Calculated properties

Formula  Space group  Method  Largest lasting magnetic moment of any d shell in the paramagnetic regime [μB]  Largest instantaneous d-shell magnetic moment [μB]  Mass enhancement m*/m
intermetallic TaNbAu  #129  PBEsol+DMFT  0.046  1.719  1.034